Simulation summary

At the PBEsol ΔSCF on r2SCAN+rVV10 geometries level, a C atom (in C9H23HfN2O; bonded to 3 H and N; 3.9 Å above the adsorbate-free surface's top heavy atom) of the adsorbed product of the step O-Hf(NEtMe)3* + iPrOH → O-Hf(NEtMe)2(OiPr)* + HNEtMe (earlier: Hf(NEtMe)4 binds at O-H and loses NEtMe as HNEtMe) on silanol-terminated SiO2 (α-cristobalite, (101) face) with 4.9 single ≡Si–OH sites per nm² (θ = 0.61 nm⁻²) (remark: its lab check passed, but had no case like this; the product may have lower forms) shows a C 1s core-level binding energy (CLBE, from the surface's pre-adsorption vacuum level, aligned to one measured peak) of 290.58 eV.